DFT results

Crystal, Symmetry, System, Functional, Remark, Result
Br1 Cl3 Co4 Se4, P1, -, r²SCAN+rVV10, doubtful, hole mass (harmonic mean over directions) 2.599 m_e
In2 Ni1 O6 Sn1, R3, -, BEEF-vdW, -, largest spin moment on one atom 1.578 μB
MnWIr6, P-6m2, -, WC, not the ground state, net moment 0.30 μB per atom
Al2 Si2 Yb1, P-3m1, "neutral Al monovacancy (V(Al)), 30 atoms/cell", hybrid DFT (HSE06), doubtful, density of states within about 0.4 eV of the Fermi level 0.282 states/eV per atom
Ca2Al2O5, Ima2, "As substituting for O (site 1 of 3), 10% As", DFT (LDA), -, net spin moment of the cell 1 μB; largest spin moment on one atom 0.297 μB
Ge4 Ir3 La2 Zn1, C222, "neutral Ge monovacancy (V(Ge)) (site 1 of 3), 30 atoms/cell", DFT-PBEsol, -, density of states within about 0.4 eV of the Fermi level 0.524 states/eV per atom
Fe2 Ni3 Pt2, C2/m, -, DFT-PBEsol, -, computed band gap 0.00 eV
HfPt4Se9Te, P3m1, "neutral Se vacancy (site 1 of 9), 45-atom cell, from the pure elements", MACE-MPA-0 (machine-learned potential), doubtful: it includes the strain energy of another functional's geometry, defect formation energy 1.47 eV
Ag1 Co3 Cu2, P3m1, "(11-20) surface plane, 3.8 Å thin film", hybrid DFT (HSE06), "doubtful: the run may have ended in a false, metastable or unconverged electronic or spin state", largest spin moment on one atom 2.265 μB
BaCa, P4/nmm, "(100) surface, 11.7 Å film", hybrid DFT (HSE06), -, computed band gap 0.00 eV
Mo3 Ta2, I4/mmm, -, hybrid DFT (HSE06), -, density of states within about 0.4 eV of the Fermi level 0.477 states/eV per atom
Pt1 Sc6 Te2, P-62m, -, hybrid DFT (HSE06), doubtful: it includes the strain energy of another functional's geometry, energy of formation -0.99 eV per atom
ordered Si0.5Ge0.5S2, P21, -, rMGGAC, -, hole mass (harmonic mean over directions) 1.712 m_e
B2 CaPd, -, -, LDA (VWN), -, density of states within about 0.2 eV of the Fermi level 0.397 states/eV per atom
ScTi2Ga4, I4/mmm, "(101) surface, 8.3 Å film", r²SCAN+SOC, -, work function 4.54 eV
Mg1 Pd1 Zn1 Zr1, F-43m, "neutral Mg monovacancy (V(Mg)), 32 atoms/cell", HISS, -, density of states within about 0.4 eV of the Fermi level 0.403 states/eV per atom
Ir1 O6 Ru2, P-3m1, "(10-11) surface plane, 11.2 Å thin film", DFT-PBEsol, -, work function 5.72 eV
Be1 Cd1 S1 Se1, P3m1, "(11-20) surface plane, 17.1 Å thin film", DFT (LDA), -, electron affinity 4.07 eV
B1 Pb1 Sc3, R-3m, "As at the Pb position (As(Pb)), substituted fraction x = 1/7", DFT (r2SCAN), -, lattice constant a 6.590 Å; lattice constant c 8.073 Å; mean distance from the doped site to its 12 nearest neighbours 3.275 Å; change in volume per atom -1.080 %
ZrGe, Cmcm, "neutral Zr vacancy, 24-atom cell", HISS, -, density of states within about 0.4 eV of the Fermi level 0.311 states/eV per atom
Ti3 W1 Zn2, P4/mmm, -, DFT (r2SCAN), -, lattice constant a 3.188 Å; lattice constant c 9.226 Å
BaSnS3, Pnma, -, PET-OMat-S (machine-learned potential), -, energy of formation -1.07 eV per atom
In3Bi2SbS6, Cm, -, rVV10, -, hole mass (harmonic mean over directions) 0.391 m_e; shear modulus (Hill average) 13.02 GPa; Young's modulus (Hill average) 34.25 GPa; highest zone-centre vibration of the computed cell 237.9 cm⁻¹; Poisson's ratio (Hill average) 0.315
Cd1 Se2 Sn1, P4/mmm, "(110) surface plane, 8.7 Å thin film", DFT (r2SCAN), doubtful: it includes the strain energy of another functional's geometry, surface energy 0.28 J/m²
BaLa2SnO6, P21/c, "(001) surface, 17.4 Å film", hybrid DFT (HSE06), -, computed smallest direct gap 3.869 eV
Mo3 V1, Fm-3m, "Nb at the vanadium position (Nb(V)), substituted fraction x = 1/8", DFT-PBEsol, -, substitution energy 0.20 eV
ordered Cd0.4Zn0.6Te, Cm, "neutral Te monovacancy (V(Te)) (site 5 of 5), 30-atom cell, μi = μi(pure element)", BEEF-vdW, doubtful: it includes the strain energy of another functional's geometry, defect formation energy 1.74 eV
RbK2SbBr6, R3, -, vdW-DF-cx, -, computed widest gap near the Fermi level 3.169 eV; computed gap between filled and empty levels 3.169 eV
B2 La5 N4 O2, P-1, "neutral B monovacancy (V(B)), 26 atoms/cell", hybrid DFT (HSE06), -, density of states within about 0.4 eV of the Fermi level 0.138 states/eV per atom
Al3B2As5, Cm, "P substituting for As (next to 2 Al and 2 B), 1 in 25", PET-OMat-S+D3(BJ) (machine-learned potential), -, substitution energy -0.31 eV
Sc3 Si2 Zn4, P-62m, "(10-10) surface plane, 16.7 Å thin film", r²SCAN+D3(BJ)-ATM, -, surface energy 1.80 J/m²
As1 In6 N5, P3m1, "neutral In monovacancy (V(In)) (site 3 of 6), 36 atoms/cell", DFT-PBEsol, "doubtful: the moment doesn't fit the electron count, so bands are partly filled on this k-mesh", net spin moment of the cell 1.379 μB; largest spin moment on one atom 0.322 μB